Calculated properties

* tantalum carbide [Fm-3m], diffusion of interstitial S, ground state S on a C site with the C atom pushed out, 1 bar each of H2S and H2, dilute limit, no compound formation: PBEsol + harmonic transition-state theory on rescaled r2SCAN geometries and vibrations (remark: not checked against measurements; the small cell strains the interstitial, raising its energy; the small cell strains the saddle, raising its energy) log10 permeability in atoms/(m·s) at 100 °C -114.4, log10 permeability in atoms/(m·s) at 400 °C -54.7, log10 permeability in atoms/(m·s) at 800 °C -26.9
* amorphous In-Zn oxide (In:Zn = 1:3), O atom (neighbours Zn at 1.95 Å (which has 4 O), Zn at 2.12 Å (4 O), In at 2.19 Å (5 O), In at 2.35 Å (6 O); 2.2 Å from the defect) at an O vacancy (charge +2; the missing O was bonded to 1 In and 4 Zn; nearest metals Zn at 2.0 Å, Zn at 2.1 Å, Zn at 2.3 Å, In at 2.4 Å and Zn at 3.0 Å), 1 eV broadening, energy scale calibrated to ZnO's measured peak: r2SCAN with a full core hole (remark: such values missed their lab check; a learned potential made the glass; includes a lasting rearrangement of the glass) O K-edge absorption threshold (taken at a cross-section of 0.25 Mb) 531.57 eV, center of gravity of the O K-edge absorption from 528 to 548 eV 538.13 eV, O K-edge XANES peak energy (peak 1 of 2) 533.6 eV, O K-edge XAS peak position (peak 2 of 2) 535.7 eV
* bare m-HfO2(-111) surface, surface O atom (bonded to 2 Hf, and to Co of the adsorbate; level with the adsorbate-free surface's top heavy atom) beside the adsorbed product of the step CCTBA → CO* + C11H10Co2O5* (CCTBA dissociates at its Co-C bond), surface coverage 0.76 nm⁻²: r2SCAN on r2SCAN+rVV10 geometries (remark: the product may have lower forms) ground-state QTAIM charge of O -1.23 e, net Bader charge of the core-ionized oxygen atom, core-hole charge included -0.77 e
* H-passivated Si(100)-2×1 surface made up of H–Si–Si–H dimers, band of the umbrella of CH3 bonded to C (6 modes per cell) at the reacting site after the step Si-H* + Mo(NtBu)2(NMe2)2 → Si-Mo(NtBu)2(NMe2)* + HNMe2, cell area 1.2 nm²: r2SCAN+rVV10 (remark: the product may have lower forms) intensity-weighted average harmonic wavenumber 1369 1/cm, harmonic frequency with H replaced by D 1039 1/cm
* titanium carbide [Fm-3m], Y dissolved, Δμ_i ≤ 0 and vacancy E_f ≥ 0 as the only bounds on the rich limits, no limits from other compounds: RPBE on r2SCAN geometries (remark: the same calculation in r2SCAN missed its lab check; this route is in doubt) equilibrium activation energy Q for diffusion via Ti vacancies in the Ti-rich limit, measured from its lowest-energy site 8.32 eV, Q (V_Ti mechanism, equilibrium, C-rich, from the most stable site) 7.82 eV
* amorphous phase of Si2N2O, reaction Si-N + CH3OH → Si-OCH3 + H-N of one molecule with one Si-N bond, for one 1.74 Å bond chosen to give a low-energy product, with 1 O plus 3 N around the Si under attack and 3 Si around the leaving N, at 115° and 121° to the bond: r2SCAN+rVV10 (remark: barely checked against measurements; a learned potential made the glass; probably about 0.2 eV too low, to judge by coupled cluster on molecules; the attacked bond doesn't fully break) E(TS) − E(free molecule) − E(empty glass) 1.57 eV
* reaction Hf(N(CH3)2)2CpN* → Hf(N(CH3)2)2(Cp)* + N* on Hf/N-terminated HfN(100): optB88-vdW//rev-vdW-DF2 (remark: this method puts whole depositions too far uphill) energy of reaction with all species adsorbed separately 1.99 eV
* I adsorbed on clean Rh(100), coverage 7.0 nm⁻², 1.15 nm² surface cell: r2SCAN+rVV10 (remark: its electronic state is in doubt; r2SCAN+rVV10's magnetism here may be an artefact) number of back bonds broken in the simulation cell 0
* dissociation of adsorbed SiHI2 into adsorbed SiI2 and H on the F-covered, Si-terminated Mo3Si(110) surface (14.8 F nm⁻²), surface cell area 1.35 nm²: rev-vdW-DF2 (remark: this method missed its lab check on clean surfaces' barriers; the surface itself rearranges; the layer rearranges into a lower form than its reference; the layer has a lower arrangement that the search missed; the layer rearranges into a higher form than its reference, and a lower one may exist; may include a further rebuilding of the surface) activation barrier for the back reaction starting from separately adsorbed products 0.86 eV
* 2-atom Fe nanocluster on the (101) face of α-cristobalite SiO2 carrying 2.4 Me3SiO groups/nm² and 2.4 OH groups/nm², unreacted with the surface: rev-vdW-DF2 (remark: the same calculation in r2SCAN+rVV10 missed its lab check; may include a change of the surface itself; an atom lies within the surface; rests on an intact structure that is metastable against reacting with the surface; the flat form isn't level) energy of the non-flat (heaped or upright) geometry referenced to the flat-lying geometry 0.04 eV
* zinc-blende GaAs [F-43m], Zr on Ga's site, charge 0, spin 1/2, about D2 symmetry, nucleus: Ga with 4 As at 2.44 to 2.46 Å, 4.05 Å from the atom with the most spin, mean of 4 alike: DD-PBE0 on HSE06 geometries (remark: the isotropic part lacks core polarization) ⁶⁹Ga isotropic hyperfine coupling 124 MHz, b(⁶⁹Ga) (axial hf term, A∥ = a + 2b) 2.22 MHz
* aqueous conversion of [Y(C4H5O6)(H2O)6]²⁺ (dodecahedral, singlet, ligand bound by 1 alcohol OH and 1 carboxyl O, protonated at alcohol O, carboxyl O and coordinated alcohol O) to [Y(C4H5O6)(H2O)5]²⁺ (dodecahedral, singlet, ligand bound by 2 alcohol OH and 1 carboxyl O, protonated at carboxyl O and coordinated alcohol O ×2), balanced by liquid water; ligand, in any protonation state: L-tartrate: LC-ωPBE-D3(BJ)/SMD//B3LYP-D4 with no outer waters (remark: not checked against measurements) standard Gibbs free energy change at 25 °C 11.8 kJ/mol